Computed values

| Compound | Space group | System | Theory | Result | measured |
|---|---|---|---|---|---|
| Sc2TlRbS4 | P-6m2 | - | PET-MAD-S 1.6+D3(BJ) (machine-learned potential) | single-crystal elastic constant C44 28.60 GPa; Voigt-Reuss-Hill Poisson ratio ν_VRH 0.247; longitudinal acoustic velocity (polycrystalline average) 4.582 km/s; S-wave velocity of the polycrystalline material 2.658 km/s; θD from the mean sound velocity 307.0 K | - |
| MgGeO3 | R32 | - | rigid-ion Morse (force field) | single-crystal elastic constant C44 87.80 GPa; Voigt-Reuss-Hill Poisson ratio ν_VRH 0.289; longitudinal acoustic velocity (polycrystalline average) 8.143 km/s; S-wave velocity of the polycrystalline material 4.433 km/s; θD from the mean sound velocity 688.1 K | MgGeO3 (ilmenite structure, R-3): longitudinal speed of sound 7.97 km/s (polycrystal), transverse speed of sound 4.21 km/s (polycrystal) |
| Al4P3Bi | I-42m | keeping the Ga4P3Bi lattice | PET-OMAD-S (machine-learned potential) | single-crystal elastic constant C44 46.40 GPa; Voigt-Reuss-Hill Poisson ratio ν_VRH 0.295; longitudinal acoustic velocity (polycrystalline average) 5.641 km/s; S-wave velocity of the polycrystalline material 3.043 km/s; θD from the mean sound velocity 358.8 K | - |
| Sn4AgAuPd2 | P-3m1 | keeping the Pd2AuCuSn4 lattice | MACE-MPA-0 (machine-learned potential) | single-crystal elastic constant C44 33.84 GPa; Voigt-Reuss-Hill Poisson ratio ν_VRH 0.408 | - |